Computed values

PBEsol on HSE06 geometries run on alpha-quartz SiO2 [P3221], C on Si's site next to interstitial Li, charge 0, spin 1/2, about C1 symmetry, nucleus: Si with 4 O at 1.61 to 1.62 Å, 2.92 Å from the atom with the most spin (remark: the isotropic part lacks core polarization) finished: isotropic ²⁹Si hyperfine coupling a = -16.5 MHz, axial ²⁹Si hyperfine coupling b (A∥ = a + 2b) = -2.49 MHz
PBEsol on HSE06 geometries run on α-Al2O3 [R-3c], Si on Al's site next to interstitial O, charge 0, spin 1/2, about C1 symmetry, nucleus: O with 3 Al at 1.85 to 2.16 Å and 2 O at 1.89 to 2.08 Å, part of the defect and with the most spin (remark: this charge is never the stable one) finished: isotropic ¹⁷O hyperfine coupling a = -57.8 MHz, axial ¹⁷O hyperfine coupling b (A∥ = a + 2b) = -78.5 MHz, quadrupole coupling eQVzz/h of ¹⁷O = -6.42 MHz, net spin on the atom (in its Voronoi cell) = 0.456 electrons
LAK with a full core hole on r2SCAN geometries run on amorphous mixed oxide of indium, gallium and zinc in the atomic proportions 3:1:2, O atom (neighbours Ga at 1.86 Å (which has 4 O), In at 2.09 Å (5 O), In at 2.13 Å (5 O)), defect-free quenched configuration #5, spectral broadening 1 eV, measured ZnO peak used as the energy calibration standard (remark: such values missed their lab check; a learned potential made the glass) finished: onset of the O K-edge absorption (where the cross-section reaches 0.25 Mb) = 531.72 eV, centroid of the O K-edge absorption (over 528 to 548 eV) = 538.46 eV, peak energy of the O K-edge absorption (1st of 3 peaks) = 534.6 eV, peak energy of the O K-edge absorption (2nd of 3 peaks) = 537.6 eV, peak energy of the O K-edge absorption (3rd of 3 peaks) = 540.3 eV
PBEsol run on individual Ru adatom on Ir(111) in the presence of 0.25 ML of coadsorbed Cl (remark: it has partly or wholly broken a bond of the surface; the added element's arrangement is assumed) finished: distance to the nearest Cl atom (at the easiest hop's saddle) = 2.20 Å, height above the clean surface's outermost atom (at the easiest hop's saddle) = -0.08 Å, Bader charge (at the easiest hop's saddle) = 0.60 e, magnitude of its Hirshfeld spin moment (at the easiest hop's saddle) = 0.00 μB
r2SCAN on HSE06 geometries run on baddeleyite-type hafnium(IV) oxide, lutetium on the hafnium site adjacent to titanium on the hafnium site, charge +1, spin 1, about C1 symmetry, nucleus: O with 2 Hf at 2.00 to 2.13 Å and 1 Lu at 2.14 Å, 5.24 Å from the atom with the most spin (remark: in a test radical the isotropic part was over 25% off the all-electron value) finished: isotropic ¹⁷O hyperfine coupling a = -6.95 MHz, axial ¹⁷O hyperfine coupling b (A∥ = a + 2b) = -5.56 MHz
PBE0-D3(BJ)/SMD//B3LYP-D4 run on Al-P bond breaking by H3PO4(aq) in AlP modeled as an AlCl2(H2O)-PH2 cluster, explicit solvation by 3 further H2O, 1 mol dm⁻³ etchant, mechanism in which the metal first coordinates the new ligand (remark: this method missed its lab check; includes the metal's uptake of water; the metal may hold too few waters) finished: Gibbs energy of the reactant complex relative to the separated reactants (25 °C) = -11.0 kJ/mol, Gibbs energy of the first transition state relative to the separated reactants (H transfer, 25 °C) = 2.2 kJ/mol, Gibbs energy of the first intermediate relative to the separated reactants (with the bond whole and no new group other than water on the metal, 25 °C) = -70.0 kJ/mol, Gibbs energy of the second intermediate relative to the separated reactants (with the bond whole and a new group other than water on the metal, 25 °C) = -45.4 kJ/mol, Gibbs energy of the third transition state relative to the separated reactants (H transfer, 25 °C) = -43.6 kJ/mol, Gibbs energy of the third intermediate relative to the separated reactants (with the bond whole and a new group other than water on the metal, 25 °C) = -89.4 kJ/mol
r2SCAN run on niobium diboride [P6/mmm], neutral niobium vacancy, reference state for the removed atom: pure Nb (remark: not checked against measurements; the real crystal is probably full of vacancies, unlike this ideal one) finished: defect formation energy = 1.3 eV
LAK with a full core hole on r2SCAN geometries run on a-InGaZnO4 (cooling rate 3 K/ps), O atom (neighbours Ga at 1.81 Å (which has 4 O), In at 2.05 Å (5 O), In at 2.13 Å (6 O)), defect-free quenched configuration #7, spectral broadening 1 eV, measured ZnO peak used as the energy calibration standard (remark: such values missed their lab check; a learned potential made the glass) finished: onset of the O K-edge absorption (where the cross-section reaches 0.25 Mb) = 531.88 eV, centroid of the O K-edge absorption (over 528 to 548 eV) = 538.36 eV, peak energy of the O K-edge absorption (1st of 2 peaks) = 536.0 eV, peak energy of the O K-edge absorption (2nd of 2 peaks) = 539.5 eV